Computed values

r²SCAN+D3(BJ)-ATM gives CsHS in P21/m an energy of formation of -1.0 eV/atom. Measurements on CsHS (Pm-3m) find a formation enthalpy of -263 kJ/mol (298 K).
MACE-MPA-0 (machine-learned potential) gives Ni5PSi in P4/mmm, No. 123 (remark: without LO-TO splitting) a top optical phonon of 393 cm-1.
r2SCAN predicts that rutile hafnium oxide (-1% (001) biaxial strain) has a lowest optical phonon at the zone centre (negative if imaginary) of 99.32 cm⁻¹, a mean lattice thermal conductivity at 300 K of 26.69 W/(m K), a lattice thermal conductivity across the c axis at 300 K of 23.26 W/(m K), a lattice thermal conductivity along the c axis at 300 K of 33.53 W/(m K) and a mean lattice thermal conductivity at 300 K with a single isotope of each element of 26.84 W/(m K). When unstrained HfO2 (phase not stated) is measured, the thermal conductivity is 1.73 W/(m K) (ceramic), the thermal conductivity is 1.14 W/(m K) (298 to 698 K) and the thermal conductivity is 1.67 W/(m K) (311 K).
AM05 predicts that CGe4Sn3 in P3m1, No. 156 has a volume of 24 Å³/atom.
PET-OMAD-S (machine-learned potential) gives Co2Cu3NiSn6 in R-3, No. 148 (at a pressure of 16 GPa) (remark: without LO-TO splitting) a top optical phonon of 320 cm-1.
HSE06 predicts that AlGa2InP4 in P3m1, No. 156 (at the lattice parameters of InGa2AlAs4) has a calculated smallest direct gap of 1.475 eV.
SevenNet-0 (machine-learned potential) gives Cd2Mg3Te6Zn in P1, No. 1 a shear modulus (Hill average) of 11.37 GPa, a Young's modulus (Hill average) of 30.86 GPa, a highest zone-centre vibration of the computed cell of 247.9 cm⁻¹, an energy of mixing from CdZn2Te3 and CdMg2Te3 in the Imm2 structure of 0.189 meV/atom, a Poisson's ratio (Hill average) of 0.357 and a longitudinal speed of sound in a polycrystal of 3.348 km/s.
WC predicts that Ni2B (dinickel boride) in I4/mcm, No. 140 (-1% (001) biaxial strain) has a density of states within about 0.2 eV of the Fermi level of 0.580 states/eV per atom.
BEEF-vdW predicts that O12PbSr4Zr3 in Im-3m, No. 229 has a lowest optical phonon at the zone centre (negative if imaginary) of -165.2 cm⁻¹.
rSCAN predicts that RhPt in R-3m (remark: doubtful) has an energy relative to the P4/mmm structure of 9.13 meV/atom.
HSE06 gives CrMo2W in F-43m, No. 216 a calculated band gap of 0.0 eV.
HSE06 gives LiZrBi in P4/nmm a calculated band gap of 0.0 eV.
PBEsol predicts that Pd3RhSc4 in P4/mmm, No. 123 has a resistivity from phonons at 300 K (in the basal plane) of 12.73 μΩ cm, a resistivity from phonons at 300 K (along c) of 12.47 μΩ cm, an electron-phonon coupling constant λ of 0.311 and an electrons' mean free path at 300 K of 8.160 nm.
PBEsol+U gives Ge3Ni2O8 in C2/m, No. 12 a largest spin moment on one atom of 1.814 μB.
r2SCAN predicts that Be5Hf in P6/mmm, No. 191 has a phonon-limited resistivity at 300 K of 27 μΩ cm.
HSE12s gives Cd3SSe3TeZn2 in Cm, No. 8 a calculated band gap of 1.4 eV.
PBEsol gives CuGe2P3 in Cm, No. 8 a calculated band gap of 0.0 eV. In experiments on CuGe2P3 (phase not stated), the band gap is 0.9 eV (298 K).
MACE-MPA-0 (machine-learned potential) predicts that Ge2HfLaNi2 in P-3m1, No. 164 has a lowest optical phonon at the zone centre (negative if imaginary) of 85.22 cm⁻¹.
PBEsol predicts that FeNiZr4 in P4/mmm, No. 123 has an energy of formation of -0.2 eV/atom.
rMS-RPBEl predicts that Rh3Pt in I4/mmm has a volume of 14 Å³/atom.
r2SCAN predicts that AgNbNi4 in F-43m, No. 216 has a volume of 12 Å³/atom.
HSE12 predicts that HfTiZn4 in F-43m, No. 216 has a volume of 16 Å³/atom.
PBEsol predicts that KNaTiF6 in P312 (+2% biaxial strain in the (10-10) plane) (remark: without LO-TO splitting) has a top optical phonon of 580 cm-1.
rev-vdW-DF2 predicts that Br5Na2Tl3 in C2/m, No. 12 has a calculated band gap of 2.5 eV.
HSE06 gives MnTi3 in Immm, No. 71 (at a pressure of 1.5 GPa) a calculated band gap of 0.0 eV.
B1WC predicts that NaS (sodium disulfide) in P-1, No. 2 has a calculated smallest direct gap of 2.936 eV.
PET-MAD-S 1.6 (machine-learned potential) gives AuHfPt2 in I4/mmm, No. 139 (-0.5% (001) biaxial strain) an energy relative to the unstrained cell of 0.658 meV/atom and a mean in-plane stress, positive in tension of -1.249 GPa.
HSE06 gives HgMg2Se8Zn5 in P3m1, No. 156 (+1.5% strain applied along the [11-20] axis) a volume of 25 Å³/atom.
r2SCAN predicts that Cs3Rb3H3Br2Cl in Cm has an energy of formation of -1.2 eV/atom.
HSE03 gives SbTaTi in I4/mmm, No. 139 (under +1.8% shear between [001] and [110]) a calculated band gap of 0.0 eV.
r²SCANh predicts that GdInO3 (gadolinium indate) in R-3c, No. 167 has a calculated band gap of 4.1 eV.
B3LYP predicts that CsKHgO2 in I4mm has a calculated band gap of 3.8 eV.